PbSi2GeSn2 in P3m1 by PET-OMat-S (machine-learned potential) -> cell volume per atom 29.7 Å³ per atom
W2PN3 in Cm by GGA-PBEsol -> avg. NN distance (N) 1.537 Å, avg. NN distance (P) 1.629 Å
thenardite-type silver(I) sulfate, (001) facet, 12.3 Å thick by GGA-PBE -> ionization potential 6.25 eV
CoFeO4 in P2/m by optB88-vdW -> E_form -1.31 eV per atom
Co2FeNi2Pd3 in Pm by EAM (force field) -> cell volume per atom 12.7 Å³ per atom
L10 FeNi in P4/mmm, (110) facet, 5.3 Å thick by GGA-PBEsol (remark: doubtful: it includes the strain energy of another functional's geometry) -> surface energy per unit area 2.75 J/m²
InGaS2 in Pmn21, (100) surface, 7.5 Å film by GGA-PBEsol -> ionization potential 5.88 eV
CoNi2Pd in C2/m by MACE-MPA-0 (machine-learned potential) -> E_form 0.06 eV per atom
FeNi6Pt in Fm-3m, silver atom occupying a platinum lattice site, substitution level 1/4 by GGA-PBEsol -> energy of substitution 1.34 eV
PbSe2Sn in Pmm2 by PET-OMAD-S (machine-learned potential) -> cell volume per atom 27.5 Å³ per atom
Br6CdNi2 in C2/m, sheet, thickness of 2 layers by rev-vdW-DF2 -> largest atomic spin magnetic moment 1.353 μB
AsGaInN in P3m1, (11-20) facet, 7.4 Å thick by GGA-PBE -> surface energy per unit area -0.19 J/m²
AgAu2Sn in Fm-3m by r²SCAN -> lattice constant a 6.760 Å, crystallographic density D_x 13.34 g/cc, mean nearest-neighbour distance 2.927 Å, mean Au–neighbor distance (8 nearest neighbors) 2.927 Å
GeSe2Sn in R3m, (11-20) facet, 6.2 Å thick by GGA-PBE -> electron affinity χ 4.09 eV
gallium(III) phosphide (GaP), (110) facet, 9.7 Å thick by HSE06@PBE -> calculated band gap 1.68 eV [experiment: GaP (F-43m): band gap = 2.25 eV (p-type)]
Mg2STe in P3m1, (11-20) facet, 4.3 Å thick by GGA-PBEsol -> electron affinity χ 3.18 eV
Pb5SSe4 in Immm, (100) surface, 8.7 Å film by HSE -> ionization potential 5.20 eV
MoSi6W2 in Fmmm, (010) facet, 15.7 Å thick by r²SCAN -> work function 4.63 eV
Mo3N4W in P-6m2, (11-20) facet, 7.1 Å thick by GGA-PBEsol -> surface energy per unit area 2.76 J/m²
NbTa5W6 in Cm by GGA-PBE -> mean Nb–neighbor distance (8 nearest neighbors) 2.811 Å, mean Ta–neighbor distance (8 nearest neighbors) 2.820 Å
GaInN2 in P3m1 by PET-MAD-S 1.6 (machine-learned potential) -> E_form -0.32 eV per atom
Al2As5GaIn2 in Cm, neutral arsenic vacancy (next to 3 Al and 1 In), 30 atoms per supercell, pure elements as reference by MACE-MPA-0 (machine-learned potential) -> energy of formation 2.86 eV
vacancy-ordered double perovskite cesium hexabromoplatinate, neutral bromine vacancy, supercell of 36 atoms by SCAN -> total spin magnetic moment of the cell 1 μB, largest atomic spin magnetic moment 0.466 μB
C3Ta2V in Immm, (010) facet, 4.4 Å thick by GGA-PBEsol -> mean nearest-neighbour distance 2.091 Å, z_max − z_min of the slab's atomic positions 2.381 Å, minimum nearest-neighbour distance 2.063 Å